{"compound": "non-crystalline InGaZnO4", "system": "Ga atom (bonded to 4 O; 3.71 Å from the defect) at an O vacancy holding two H (charge +2; as one H on metal and a hydroxyl; the missing O was bonded to 2 In, 1 Ga and 1 Zn; nearest metals Ga at 2.0 Å, In at 2.2 Å, Zn at 2.5 Å, In at 2.5 Å and Zn at 3.2 Å)", "method": "HSE06 on r²SCAN geometries", "remark": "such values missed their lab check; a learned potential made the glass", "⁷¹Ga quadrupolar coupling constant C_Q [MHz]": -21.5}